First-principles data

| Compound | System | Functional | Remark | Result |
|---|---|---|---|---|
| an α-In2Se3-type monolayer of In2Se3 at the transition state of uniform reversal with its dipole opposite to the polar form's | the polar form is taken with its fourfold metal below and sixfold above, in an applied vertical field D/ε0, positive upward, atoms held fixed | GGA-PBEsol | not checked against measurements | total energy referenced to the polar configuration, both at -2 V/nm 73.81 meV per 5-atom cell; total energy referenced to the polar configuration, both at -1 V/nm 57.19 meV per 5-atom cell; total energy referenced to the polar configuration, both at -0.4 V/nm 47.27 meV per 5-atom cell; total energy referenced to the polar configuration, both at 0 V/nm 40.67 meV per 5-atom cell; total energy referenced to the polar configuration, both at 0.4 V/nm 34.09 meV per 5-atom cell; total energy referenced to the polar configuration, both at 1 V/nm 24.25 meV per 5-atom cell |
| pristine NiSi(010) in the Pnma setting with b as the smallest lattice parameter | Cl atom (in Cl3Ti; bonded to Ti, and to Si of the surface; one of 2 alike) of reacted TiCl4 (split into Cl3Ti (on Ni and Si) and Cl (on Si)), adsorption density 0.89 nm⁻² | r2SCAN on r2SCAN+rVV10 geometries | the thin slab distorts; the surface is metastable, as it has a lower form; other products may be lower | Bader charge on Cl in the ground state -0.72 e; Bader charge of Cl with the core hole (hole charge included) -0.09 e; change in adsorbate Bader electron population from the ground state to the core-hole state (overestimates electron transfer) 0.56; highest minus lowest initial-state Cl 2p3/2 core-level shift (CLS) among like atoms 0.17 eV |
| hydroxylated monoclinic ZrO2 (-111) facet with 4.5 μ-OH groups per nm² | O atom (in C5H7O2; bonded to C, and to Zr of the surface) of reacted acetylacetone (enol) (split into C5H7O2 (on Zr) and H (on O)), adsorption density 0.75 nm⁻² | r2SCAN on r2SCAN+rVV10 geometries | other products may be lower | Bader charge on O in the ground state -1.25 e; Bader charge of O with the core hole (hole charge included) -0.75 e; change in adsorbate Bader electron population from the ground state to the core-hole state (overestimates electron transfer) 0.20 |
| the aqueous cleavage of the Si-Ge bond of Si(GeH3)(OH)2-GeH3 (a cluster model of SiGe) by NH2O⁻ | 3 further explicit waters, etchant at 1 mol/L, associative path | LC-ωPBE-D3(BJ)/SMD//B3LYP-D4 | this method missed its lab check; ωB97M-V's barriers for Ge and SiGe are far above those from measured etch rates | ΔG‡ at 25 °C (maximum rise in G from the reactants or any prior minimum) 39.3 kJ mol⁻¹; log10 k (Eyring, per bond, k in s⁻¹, 25 °C, 1 M etchant) 5.9 |
| interstitial C at the Σ3 (112)[1-10] symmetric tilt grain boundary in L12 Al3Sc | areal solute density 0.61 atoms/nm² | r²SCAN | not checked against measurements | segregation energy from the same sort of site in bulk Al3Sc (negative if bound) at the most stable site -0.79 eV |
| indium gallium oxide (amorphous, 3 In per 1 Ga) | O atom (bonded to 2 In and 1 Ga; 3.25 Å from the defect) at an O vacancy (charge 0; the missing O was bonded to 3 In; nearest metals In at 1.8 Å, In at 2.2 Å, In at 2.3 Å, In at 2.8 Å and Ga at 3.8 Å) | r²SCAN | not checked against measurements; a learned potential made the glass; with the core hole its sign may differ | initial-state chemical shift of the O 1s binding energy from its mean in the defect-free film -0.15 eV; initial-state O 1s core-level shift (CLS) from the same atom's binding energy in the pristine structure 0.20 eV |
| amorphous mixed oxide of indium, gallium and zinc in the atomic proportions 1:2:1 | O atom (bonded to 2 In and 2 Zn; 3.96 Å from the defect) at an O vacancy (charge 0; the missing O was bonded to 1 In, 2 Ga and 1 Zn; nearest metals Ga at 1.6 Å, In at 1.7 Å, Ga at 2.5 Å, Zn at 2.6 Å and In at 3.8 Å) | LAK on r2SCAN geometries | such values missed their lab check; a learned potential made the glass | ¹⁷O quadrupolar coupling constant C_Q -1.97 MHz |
| amorphous mixed oxide of indium, gallium and zinc in the atomic proportions 5:1:3 | In atom (bonded to 5 O at 2.06 to 2.22 Å), sample 4, generated by quenching, no defect introduced | LAK on r2SCAN geometries | such values missed their lab check, which had only other elements; a learned potential made the glass; the sign means little, as η is near 1 | ¹¹⁵In quadrupolar coupling constant C_Q 265 MHz |
| gas-phase reaction Zr(SiH3)(NMe2)3 → Zr(NMe2)3 + SiH3 | - | r2SCAN-D4//PBE0-D3(BJ) | not checked against measurements | BDE_298 262.8 kJ mol⁻¹ |
| single O2 molecule in an interstitial position in low-density (5.53 g/cm³) amorphous InGaZnO4 | site beside a cavity, triplet O2 when q = 0, no metal–O bond at either end | r²SCAN | a learned potential made the glass; not checked against measurements, and a related check on crystals missed; one site in one model; includes a lasting rearrangement of the glass | correlation energy U including structural relaxation 0.62 eV |
| amorphous mixed oxide of indium, gallium and zinc in the atomic proportions 2:1:2 | Zn atom (bonded to 4 O; 3.72 Å from the defect) at interstitial H (charge -1; as H on metal; nearest metals Zn at 1.6 Å, Ga at 1.8 Å, In at 3.0 Å, Zn at 3.5 Å and In at 3.5 Å) | HSE06 on r2SCAN geometries | such values missed their lab check; a learned potential made the glass; usually not the lowest form at this charge; includes a lasting rearrangement of the glass | C_Q(⁶⁷Zn) 13.4 MHz |
| O₂Si-back-bonded Si dangling bond near the SiO2/Si(111) interface | depth 1.4 Å in a-SiO2 from interface 1, Fermi level at the Si valence-band maximum, referenced to H2 molecules | HSE | one site in one model; not checked against measurements | defect formation energy at charge +1, measured from the H-passivated configuration of the site 0.91 eV; defect formation energy at charge 0, measured from the H-passivated configuration of the site 1.55 eV; defect formation energy at charge -1, measured from the H-passivated configuration of the site 3.19 eV |